Q: What does RPBE on r2SCAN geometries give for solute Sn atoms in molybdenum phosphide (MoP) (P-6m2, no. 187) (Δμi ≤ 0 and vacancy E_f ≥ 0 as the only bounds on the rich limits, no limits from other compounds) (remark: the same calculation in r2SCAN missed its lab check)?
A: The equilibrium activation energy Q for diffusion via P vacancies in the Mo-rich limit, measured from its lowest-energy site is 3.52 eV and the equilibrium Ea for P-vacancy-assisted diffusion from the ground-state site, P-rich is 4.78 eV.